Calculated properties

Task: estimate the HSE06 result for SC16 gallium monoarsenide(0 0 1) (film thickness 6.9 Å).
Answer: electron affinity 3.69 eV
Measurements on GaAs (F-43m) find an electron affinity of 4.07 eV (p-type).

Q: What does PBEsol give for the (1 1 0) face of Ti-V-Fe-Co compound TiVFeCo in F-43m, cubic (film thickness 4.1 Å)?
A: The magnetic moment is 0.00 μB/atom.